r²SCAN+rVV10 predicts that KFeSb (space group P4/nmm) has an E_form of -0.21 eV/atom.

r2SCAN gives Lu2Mn2FeGaSi4 (space group No. 128) an E_form of -0.52 eV/atom.

r²SCAN+U+rVV10 gives MnMoBr6 (space group R-3) an E_form of -0.82 eV/atom.

r2SCAN gives Mn2Co3NiSi2 (space group No. 224) an E_form of -0.49 eV/atom.

r²SCAN+rVV10 predicts that CaHfMoO6 (space group No. 18) has an E_form of -3.09 eV/atom.

HSE06 gives CsMnHfAsS2 (space group Cmcm) an E_form of -1.25 eV/atom.

r2SCAN predicts that K2C2O5 (space group Pmc21) has an E_form of -1.75 eV/atom.

rev-vdW-DF2 predicts that AgTaS3 (space group No. 63) has an E_form of -0.75 eV/atom.

r²SCAN+U+rVV10 gives Ac2NiReO6 (space group R-3) an E_form of -2.69 eV/atom.

PBE0 gives CsHfF5 (space group P4/mmm) an E_form of -3.71 eV/atom.

HSE06 predicts that KCaBi (space group P4/nmm) has an E_form of -0.81 eV/atom.

r²SCAN+U gives Cs3Na2Ni2F12 (space group Cm) an E_form of -2.49 eV/atom.

r²SCAN+D4 gives P4S13 (space group No. 1) an E_form of -0.09 eV/atom.

r2SCAN gives ZnAlO(PO4) (space group No. 12) an E_form of -2.54 eV/atom.

r²SCAN+rVV10 gives NaHgAs (space group P63/mmc) an E_form of -0.32 eV/atom.

r²SCAN+rVV10 predicts that Ba3Au2Zn2Sb4 (space group P-3m1) has an E_form of -0.85 eV/atom.